At the PBEsol on r2SCAN geometries level, the Si knock-on in silicon in Fd-3m, no. 227 (primary knock-on atom with 4 bonds to Si, given 14.3 eV of kinetic energy along [0.77 -1 0.16], 43° from head-on with a bonded neighbor, aimed 0.7 Å wide of the Si atom 3.8 Å ahead, one 144-atom simulation at 0 K) (remark: not checked against measurements) shows a potential energy over the perfect crystal's (at the trajectory's highest frame) of 10.17 eV.

At the HSE06 on r2SCAN geometries level, an O atom (bonded to 1 In, 1 Ga and 1 Zn; 2.50 Å from the defect) at an O vacancy holding one H (charge -1; as H on metal; the missing O was bonded to 2 In and 1 Zn; nearest metals Zn at 1.7 Å, In at 1.7 Å, In at 2.3 Å, Zn at 3.2 Å and In at 3.3 Å) in low-density a-InGaZnO4 model with ρ = 5.53 g·cm⁻³ (remark: such values missed their lab check; a learned potential made the glass; metals trap two of the electrons, and in HSE06 such forms are almost never as stable as charge +1) shows a quadrupole coupling C_Q of ¹⁷O of 5.72 MHz.

According to HISS, a Si dangling bond (backed by two Ge and one O) with added O near the interface of HfO2/SiO2 on Si0.75Ge0.25(001) strained to Si (interface 4: lower (001) face of Si0.75Ge0.25 abutting SiO2, 0.4 Å into Si0.75Ge0.25) (remark: one site in one model; the site was built around H, so may be tight; a lower structure may be missing; not checked against measurements) has a binding energy (positive if bound) relative to a free O atom (charge +1 before and after) of 5.32 eV and a binding energy (positive if bound) relative to a free O atom (charge 0 before and after) of 5.46 eV.

At the r2SCAN meta-GGA level, the fluorine-oxygen pair (F_{i}–O_{i}) in 4H-silicon carbide in P6_3mc, no. 186 (polytype 4H, defect charge +1, C position with 4-fold Si coordination at 1.88-1.90 Å) (remark: such values missed their lab check) shows an initial-state C 1s binding-energy shift from the perfect crystal (one atom 1.0 Å from the defect's centre) of 4.26 eV, an initial-state Si 2p binding-energy shift from the perfect crystal (one atom 1.6 Å from the defect's centre) of 1.47 eV, an initial-state Si 2p binding-energy shift from the perfect crystal (mean over 2 atoms 2.4 Å from the defect's centre) of 0.33 eV, an initial-state C 1s binding-energy shift from the perfect crystal (mean over 2 atoms 2.5 Å from the defect's centre) of 0.29 eV, an initial-state Si 2p binding-energy shift from the perfect crystal (one atom 2.7 Å from the defect's centre) of 1.15 eV and an initial-state C 1s binding-energy shift from the perfect crystal (mean over 3 atoms 3.0 Å from the defect's centre) of 0.30 eV.

At the r2SCAN+rVV10 level, one He atom in amorphous Si4O5N2 (at one cell's bottleneck, in a ring of 6 Si, 1 N and 5 O atoms, centred 2.13 Å from the nearest atom of the undisturbed glass, closest contact He to O 2.27 Å) (remark: not checked against measurements; a learned potential made the glass) shows a barrier to permeation (highest point of the easiest path through the glass, relative to the free gas) of 0.37 eV, a barrier to diffusion (highest point of the easiest path through the glass, relative to the lowest site) of 0.41 eV and a zero-point correction to the barrier to permeation of 0.05 eV.

According to transition-state theory on optB88-vdW//r2SCAN+rVV10, MoOCl4 adsorbed on a full inhibitor layer of aniline (bound by aniline → C6H6N* + ½ H2; 2.6 per nm²), less one molecule per cell, on clean (110) surface of molybdenum (A = 1.54 nm² per cell) (remark: not checked against measurements; with estimated vibrations) has a Arrhenius activation energy of molecular desorption (400 °C) of 5.43 eV, a log10 of the rate constant of molecular desorption in s⁻¹ (250 °C) of -34.8, a log10 of the rate constant of molecular desorption in s⁻¹ (400 °C) of -23.1 and a log10 of the rate constant of molecular desorption in s⁻¹ (550 °C) of -15.7.

According to r2SCAN meta-GGA, an O atom (bonded to 1 In and 2 Zn; 3.02 Å from the defect) at an O vacancy (charge 0; the missing O was bonded to 1 In, 1 Ga and 1 Zn; nearest metals Ga at 1.5 Å, Zn at 1.7 Å, In at 2.4 Å, Zn at 3.2 Å and In at 3.7 Å) in In-Ga-Zn oxide (amorphous, 5:1:6 metal atomic ratio) (remark: not checked against measurements; a learned potential made the glass; with the core hole its sign may differ) has an initial-state O 1s binding-energy shift (relative to its element's mean in the defect-free film) of -0.09 eV and an initial-state O 1s binding-energy shift (relative to the same atom without the defect) of -0.16 eV.

At the PBE0-D3(BJ) level, the gas-phase reaction PH2(NEt2) → PH3 + EtN=CHMe (remark: not checked against measurements) shows a reaction enthalpy at 298 K of 63.2 kJ/mol and a reaction entropy at 298 K and 1 bar of 164 J/(mol K).

According to r2SCAN+rVV10, a surface Hf atom (bonded to 6 O, and to O of the adsorbate; 1.8 Å below the adsorbate-free surface's top heavy atom) beside intact adsorbed HCOOH on HfO2(-111) (monoclinic, hydroxylated, 2.3 terminal OH nm⁻² + 2.3 bridging OH nm⁻²) (coverage 0.76 × 10¹⁴ cm⁻²) (remark: at best metastable, as a reacted form is lower) has a shortest bond length Hf-O of 2.06 Å, a longest bond length Hf-O of 2.24 Å and a bond length Hf-O (to the adsorbate) of 2.24 Å.

At the HSE06 + Boltzmann transport with a constant mean free path level, TiPdSi in Pnma (r2SCAN structure, axes b < a < c) (remark: not checked against measurements) shows a transverse orbital magnetoresistance Δρ/ρ (averaged over three axes, with field times mean free path at 100 T nm) of 5.4 %, a transverse orbital magnetoresistance Δρ/ρ (averaged over three axes, with field times mean free path at 1000 T nm) of 230 %, a longitudinal orbital magnetoresistance Δρ/ρ (averaged over three axes, with field times mean free path at 100 T nm) of 0.99 % and a longitudinal orbital magnetoresistance Δρ/ρ (averaged over three axes, with field times mean free path at 1000 T nm) of 20 %.

According to PBE0-D3(BJ), the gas-phase reaction As(NMe2)3 → AsH(NMe2)2 + MeN=CH2 (remark: not checked against measurements) has an activation enthalpy at 298 K (one step) of 310.5 kJ/mol and an activation entropy at 298 K and 1 bar (one step) of -1 J/(mol K).

According to r2SCAN meta-GGA, a missing nitrogen atom (VN) in β-silicon nitride (most stable configuration of each charge state) (remark: not checked against measurements) has a relaxation volume (charge 0) of -1.9 Å³.

According to PBEsol + Landauer transport, substitutional Al on the Ni site of the Σ9(221)[1-10] symmetric tilt grain boundary in CsCl-type NiAl (GB solute coverage = 4.06 atoms nm⁻²) (remark: the same calculation in r2SCAN missed its lab check on pure metals' clean boundaries; a lower structure may exist; may not be converged) has a specific resistance added to the clean boundary's of -0.050 fΩ m², a specific resistance of 1.01 fΩ m², a mean electron reflection probability of 51.8 % and a Landauer conductance per area of 0.5126 ×10¹⁵ S/m².

At the RPBE//r2SCAN+rVV10 level, the reaction Ru(chd)(CO)3 → Ru(chd)(CO)2* + CO (Ru(chd)(CO)3 = tricarbonyl(1,3-cyclohexadiene)ruthenium) on TiN(111), with a full layer of O in the places of the next N, and H on one O in three (0.93 nm² cell) (remark: r2SCAN+rVV10 missed its lab check on barriers) shows an activation barrier (from the adsorbed state) of 1.59 eV and a transition-state energy (relative to the separated reactants) of 1.85 eV.

At the B3LYP-D4/C-PCM with no outer waters level, aqueous [Au(C2H3N3)(OH)(H2O)2]²⁺ (square planar, singlet, ligand bound by 1 ring N, protonated at ring N; ligand, in any protonation state: 1,2,4-triazole) shows a O-H bond length of the most positive H of 0.979 Å, a zero-point energy of 335.0 kJ/mol and a coordination number of Au of 4.

At the r2SCAN meta-GGA level, Ru on Ag's site at the coherent twin boundary on (111) in Ag in Fm-3m shows a magnetic moment of Ru (on the site nearest the fault plane) of 1.45 μB and a magnetic moment of Ru (far from the fault) of 1.62 μB.